{"formula": "a-InGaZnO4 obtained at a quenching rate of 270 K ps⁻¹", "case": "O atom (of a hydroxyl; neighbours Zn at 2.07 Å (which has 4 O), In at 2.17 Å (6 O), In at 2.29 Å (6 O); H at 0.991 Å; 0.99 Å from the defect) at interstitial H (charge -1; as a hydroxyl; nearest metals In at 2.5 Å, In at 2.5 Å, In at 2.8 Å, Zn at 2.8 Å and In at 3.0 Å)", "xc": "HSE06 ΔSCF on r2SCAN geometries", "remark": "a learned potential made the glass; metals trap two of the electrons, and in HSE06 such forms are almost never as stable as charge +1; without the cell's charged background, about 0.2 eV higher per unit of positive charge", "core-electron binding energy shift ΔCEBE of O 1s from the O mean in the defect-free film [eV]": 1.22}
{"formula": "a-SiO2 slab with 4.1 surface OH per nm²", "case": "reaction Ru(tmm)(CO)3 → Ru(tmm)(CO)2* + CO (Ru(tmm)(CO)3 = tricarbonyl(trimethylenemethane)ruthenium) at a full inhibitor layer of CF3COOH (bound by CF3COOH + OH* → C2O2F3* + H2O; 3.4 per nm²), less one molecule per cell,, slab cell with a surface area of 1.45 nm²", "xc": "r2SCAN+rVV10", "remark": "not checked against measurements; an unconfirmed saddle; one patch of a glass that a learned potential made; the slab has a lower form", "TS energy relative to separated reactants [eV]": 1.29, "E_TS − E_IS, with the adsorbed state as initial state (IS) [eV]": 1.94, "inhibitor-induced shift in transition-state energy (inhibited minus uninhibited surface, each at its best site) [eV]": 0.25}